Simulation summary

Crystal, Space group, Theory, Remark, ω_max(Γ) [1/cm]
KAg2Cl3, Immm, GAM, without LO-TO splitting, 193